Calculated properties

We ran r²SCAN+rVV10 on the (01-14) surface of Hg2Sn (P-3m1) and found that its specific surface energy is 0.4 J/m^2.
We ran r2SCAN meta-GGA on the cubic TiTa3C4(100) surface (Pm-3m) and found that its specific surface energy is 1.7 J/m^2.